Q: What does PBEsol give for hexagonal vanadium aluminum carbide (V₂AlC) (space group #194) (MAX-phase structure, in shear on (10-10) along [-12-10], other stresses relaxed) (remark: the same calculation in r2SCAN missed its lab check)?
A: The ideal shear strength τ_max (first peak of true stress vs. strain) is 24.9 GPa.

Task: estimate the HSE06 result for an In-on-As antisite defect in CuAu-I ordered In₀.₅Ga₀.₅As (an ordered alloy, in its lowest form at each charge) (remark: the spin is unsure; not checked against measurements).
Answer: (0/+) donor level above the valence band 0.19 eV, rate of change with pressure of E_T − E_V for the (+1/0) level -32 meV/GPa and linear pressure coefficient of E_CBM − ε(+1/0) 136 meV/GPa

Q: What does HSE06 give for a Si vacancy with added H near the interface of SiO2 on Si0.75Ge0.25(001) strained to Si (3.5 Å into the Si0.75Ge0.25 from interface 1) (remark: one site in one model; the defect moves or rebonds away from this site)?
A: The total spin magnetization in charge state +1 is 0.00 μB, the shortest bond length of the H atom, to Si, charge state +1 is 1.524 Å and the IAO atomic charge of H for the defect in charge state +1 is -0.10 e.

Task: estimate the ωB97M-V//ωB97X-D3(BJ) result for the gas-phase ion-pair formation e⁻ + V(NMe2)4 → V(NMe2)3⁻ + NMe2⁺ (rearranged) + e⁻ (remark: not checked against measurements).
Answer: thermodynamic threshold energy at 0 K 8.00 eV

Q: What does PW6B95-D3(BJ)//ωB97X-D3(BJ) give for the gas-phase abstraction Mo((CH3)3CN)2(N(CH3)2)2 + H → Mo((CH3)3CN)2(CH3NCH2)(N(CH3)2) + H2 (remark: the same calculation in ωB97M-V missed its lab check on activation energies)?
A: The enthalpy of activation at 298 K (doublet pathway, from separated reactants) is -1.2 kJ/mol.

Q: What does harmonic transition-state theory on r²SCAN+rVV10//rev-vdW-DF2 give for SiHCl₃* → SiHCl₂* + Cl* over Si-terminated NbSi₂(10-12) in the presence of 7.8 CH₃ per nm² (1.53 nm² cell) (remark: the same calculation in rev-vdW-DF2 missed its lab check on clean surfaces' barriers; the barrier may be too high, as the path starts above the reactants' lowest state; the surface itself rearranges; the layer rearranges into a higher form than its reference, and a lower one may exist; may include a further rebuilding of the surface; the barrier may be too low, as DFT didn't follow the whole path)?
A: The base-10 logarithm of the reaction probability per incident gas molecule at 300 °C, if not blocked by the layer is -24.4.

Task: estimate the HSE06 result for an As vacancy near the interface of pseudomorphic In₀.₅Ga₀.₅P on GaAs(001) (2.1 Å into the GaAs from interface 1, at a site bonded to 4 Ga) (remark: one site in one model; this method missed its lab check).
Answer: effective correlation energy U (negative for negative-U behavior), charge state +2 -0.31 eV, effective correlation energy U (negative for negative-U behavior), charge state +1 1.01 eV and effective correlation energy U (negative for negative-U behavior), charge state 0 -0.07 eV

Task: estimate the r2SCAN result for the divacancy in diamond (carbon) (net spin 2 μB at charge 0 and 1 μB at charge -1) (remark: the spin is unsure; may be a broken-symmetry spin state; this method missed its lab check).
Answer: (−/0) acceptor level above the valence band 1.82 eV and (−/0) acceptor level below the conduction band 2.54 eV

Q: What does rev-vdW-DF2 give for SiH₂I adsorbed on the Br-precovered (6.4 nm⁻²), Si-terminated (112) surface of tetragonal WSi₂ (1.24 nm² cell) (remark: this method missed its lab check on clean surfaces; the surface itself rearranges; the layer rearranges into a higher form than its reference, and a lower one may exist; an adsorbed state may be short-lived; the layer has a lower arrangement that the search missed)?
A: The coverage-induced change in adsorption energy from the clean surface (positive if weaker) is 1.24 eV.

Task: estimate the HSE06 result for interstitial H near the interface of amorphous Al2O3 on amorphous Si3N4 (4.6 Å into the amorphous Al2O3 from interface 1, bonded to 1 O at charge +1, bonded to 1 Al at charge -1) (remark: one site in one model; one charge is only metastable; the H stays a proton, with its electrons on the stack's own atoms; this method missed its lab check).
Answer: (0/-1) charge transition level above the a-Si₃N₄ VBM -0.23 eV, trap depth below the conduction band of amorphous Si₃N₄, 0/-1 transition 4.67 eV, (0/-1) charge transition level above the a-Al₂O₃ VBM 2.18 eV and trap depth below the conduction band of amorphous Al₂O₃, 0/-1 transition 3.25 eV

Q: What does HSE06 on r²SCAN geometries give for an O atom (bonded to 2 In and 1 Zn; 3.69 Å from the defect) at interstitial H (charge -1; as a hydroxyl; nearest metals Ga at 2.3 Å, Zn at 2.6 Å, Ga at 2.6 Å, In at 2.8 Å and In at 2.8 Å) in amorphous In-Ga-Zn-O (In:Ga:Zn = 2:1:3) (remark: such values missed their lab check; a learned potential made the glass; metals trap two of the electrons, and in HSE06 such forms are almost never as stable as charge +1; includes a lasting rearrangement of the glass)?
A: The C_Q (e²qQ/h) of ¹⁷O is 4.55 MHz.

Task: estimate the r²SCAN molecular dynamics result for the recoil ejection of F from the surface of F/Al(100) at a coverage of 25.1 atoms/nm² (kick along the outward normal to the F atom, which has 2 F-Al bonds to the surface and is outermost, 1.27 nm² cell at 0 K) (remark: not checked against measurements).
Answer: estimated outward kinetic energy of the ejected F atom after a recoil of 10.17 eV 0.72 eV and estimated outward kinetic energy of the ejected F atom after a recoil of 11.39 eV 1.89 eV

Q: What does HISS give for Pt on Al's site in wurtzite AlN (space group P63mc) (net spin 2 μB at charge +1 and 3 μB at charge 0) (remark: such values missed their lab check)?
A: The luminescence band width at 0 K for capture of an electron by the defect with charge +1 is 0.49 eV and the emission FWHM at 0 K for hole capture in charge state 0 is 0.44 eV.

Q: What does HSE06 on r²SCAN geometries give for the 21 Ga atoms in amorphous In-Ga-Zn-O (In:Ga:Zn = 1:3:6) (defect-free, quenched sample 6) (remark: such values missed their lab check; a learned potential made the glass)?
A: The mean absolute ⁷¹Ga quadrupolar coupling constant C_Q over all sites is 19.2 MHz and the mean absolute ⁷¹Ga quadrupolar coupling constant C_Q over the 19 sites coordinated by 4 O atoms is 19.6 MHz.

Q: What does optB86b-vdW on r²SCAN geometries give for Pd diffusion via vacancies in cubic titanium monocarbide (TiC) (space group #225) (on C's site, paired with a vacancy of C) (remark: not checked against measurements)?
A: The impurity–vacancy binding energy (positive if attractive) is 0.15 eV.

Task: estimate the RPBE result for hexagonal chromium disilicide (CrSi₂) (space group #180) (C40 structure, in shear on (11-21) along [1-100], other stresses relaxed).
Answer: true stress in shear at 21% strain 21.9 GPa, true stress in shear at 22.8% strain 21.8 GPa and true stress in shear at 24.5% strain 20.7 GPa

Task: estimate the r²SCAN+rVV10 result for the removal of one surface atom as PCl3(g) on initially clean InP(110) after adsorption of 2.7 Cl atoms per nm² (1.47 nm² cell) (remark: not checked against measurements; a rebuilt layer, which a real surface needn't reach; an upper bound).
Answer: lowest-energy removal cost among the sites examined, any ligands taken off the surface 4.35 eV

Q: What does r2SCAN give for an O atom (bonded to 1 In and 2 Ga; 2.68 Å from the defect) at an O vacancy with one H 3.0 Å away (charge -1; as H on metal; the missing O was bonded to 2 Ga and 1 Zn; the metals nearest to the vacant site are Zn at 1.8 Å, In at 2.0 Å, In at 2.5 Å, Ga at 3.3 Å and Ga at 3.5 Å) in amorphous In-Ga-Zn oxide (In:Ga:Zn = 2:3:1) (remark: not checked against measurements; a learned potential made the glass; metals trap two of the electrons, and in HSE06 such forms are almost never as stable as charge +1; includes a lasting rearrangement of the glass; without the cell's charged background, about 0.2 eV higher per unit of positive charge; with the core hole its sign may differ)?
A: The initial-state oxygen 1s core-electron binding energy minus its mean value in the film without defects is 0.20 eV and the initial-state oxygen 1s core-electron binding energy minus that of the same atom without the defect is -0.19 eV.

Task: estimate the r²SCAN ΔSCF on r²SCAN+rVV10 geometries result for a surface Hf atom (bonded to 6 O, and to Si of the adsorbate; 1.5 Å below the adsorbate-free surface's top heavy atom) beside intact adsorbed SiH2 on hydroxylated monoclinic HfO2(-111), with 2.3 terminal OH and 2.3 bridging OH per nm² (coverage 0.76 per nm²) (remark: its lab check passed, but had no case like this; its calibration, in a metal, may not carry over; less sure for a transition metal in a compound).
Answer: BE(Hf 4f7/2) relative to E_vac of the surface prior to adsorption (single-line experimental calibration) 20.93 eV

Q: What does r2SCAN give for Zr diffusion via vacancies in hexagonal tantalum disilicide (TaSi₂) (space group #180) (on Ta's site, paired with a vacancy of Ta)?
A: The Bader charge on Zr at the saddle point is 1.32 e, the local magnetic moment on Zr in the transition state is 0 μB, the relaxation volume ΔV_rel at the transition state is 9.7 Å³, the shortest Zr–Si separation in the transition-state geometry is 2.63 Å and the shortest Zr–Ta separation in the transition-state geometry is 3.21 Å.

Q: What does r²SCAN+rVV10 give for the reaction O-SiHMe2* + H2O → O-SiMe2(OH)* + H2 (co-reactant's ligand exchange; following O-H* + SiH2Me2 → O-SiHMe2* + H2; the grafted Si is bonded to one O of the surface) on α-cristobalite SiO2(101) with 4.9 single silanols per nm² (1.63 nm² cell)?
A: The highest occupied orbital energy E_HOMO of the reacted slab (vacuum level at zero, any gaseous product desorbed) is -7.53 eV, the slab LUMO energy relative to vacuum after the reaction step (any gaseous product removed) is -1.38 eV and the reaction-induced change in the cell's outward surface dipole, with any gaseous byproduct removed, relative to the surface before the step is 0.04 e Å.

Task: estimate the RPBE//r²SCAN+rVV10 result for the reaction SnCl2(g) → SnCl2* (addition to dangling bonds; the Sn atom bridges the two sites) at neighbouring atoms of two dimers in one row (bare Ge and bare Ge) on clean Ge(001) 2×1 (2.56 nm² cell) (remark: r2SCAN+rVV10 missed its lab check on barriers; a barrierless path may exist; a lower path may exist; other bonds change too; the saddle may be that of another motion).
Answer: reverse activation barrier E_a(rev) 0.24 eV

Q: What does rev-vdW-DF2 give for the reaction Pt(MeCp)(CH3)3(g) → Pt(s) + 5 C(s) + 4 CH4(g) (remark: this method missed its lab check, putting depositions too far uphill)?
A: The ΔE_el for the reaction is -4.86 eV, the Δ_rG at 200 °C, p_i = 1 bar for every gas is -6.52 eV, the Δ_rG at 300 °C, p_i = 1 bar for every gas is -6.84 eV and the Δ_rG at 400 °C, p_i = 1 bar for every gas is -7.13 eV.

Task: estimate the rev-vdW-DF2 result for atomic nitrogen adsorbed on platinum (111).
Answer: shortest N–Pt bond length between adsorbate and surface 1.93 Å